Calculated properties

r2SCAN run on Pd2Au (C2/c, No. 15) (remark: the magnetic order is undecided) finished: largest local moment = 0.16 μ_B, μ_0M_s = 0.08 T, unsigned degree of spin polarisation at EF = 55 %, energy gain of the FM state over the most stable alternative spin configuration = 2 meV per magnetic atom
r2SCAN run on Ba8Sr8Ti15SiO48(110) surface (I4mm, No. 107) finished: surface energy σ = 1.17 J m⁻²
HSE06+D3 run on chalcopyrite ZnGeSb2 finished: formation energy from the elements = 0.01 eV per atom
r2SCAN run on TiVTc2 (Fm-3m, No. 225) finished: bulk modulus = 243 GPa